Computed values

Compound, Space group, Functional, Mean electron effective mass [m_e]
TlOsOCl4, #12, r2SCAN+rVV10, 2.30
BaCa2Se3, #164, r2SCAN+rVV10, 0.42
Sr4Hf3O10, #139, r²SCAN, 0.54
Na2BO2(OH), #62, r²SCAN, 0.52
Tl3(HSeO4)(SeO4), #8, r²SCAN, 1.60
Ca5MnBr12, #12, r2SCAN+U+rVV10, 2.70
Tl2BeSnS4, #82, r2SCAN+rVV10, 1.20
ZnNiF5, #14, r2SCAN+U, 3.20
K5AuO2Br2, #55, r2SCAN+rVV10, 0.86
Sc3AlO6, #148, r²SCAN, 3.40
Zr2Te4O11Br2, P-1, r2SCAN+rVV10, 1.90
C11H18N6, #2, r2SCAN+rVV10, 4.20
CsLi2SbS4, #121, r2SCAN+rVV10, 0.77
Na4OAt2, #139, r2SCAN+rVV10, 0.23
BaGd2S4, #62, r2SCAN+rVV10, 0.58
Mg8ZnN6, #193, r²SCAN, 0.20
Ba4YMo3O12, Immm, r2SCAN+U, 2.40
Rb4La3PuO8, #166, r²SCAN, 0.97
Sr7Y6SeF30, #148, r²SCAN, 23.00
RbCr2F7, #10, r2SCAN+U, 1.80
Ag6BrF7, #146, r²SCAN, 4.00
LiTcF5, #15, r²SCAN, 1.70
Na2LaIrH8, P-3m1, r²SCAN, 0.92
Sm3Fe5O12 garnet, -, r2SCAN+U, 1.10